DFT results

The complex formed by a N-on-As substitution and antisite Ga on the As sublattice in gallium arsenide (GaAs) (charge 0, Cs symmetry) was studied in DFT (r2SCAN) (remark: the ground state's spin is unsure; another spin is lower in r2SCAN), where its average N–Ga bond length (4 bonds of the defect N, 64-site supercell, single k-point) equals 2.077 angstrom and its net integrated spin magnetization equals 2 μB.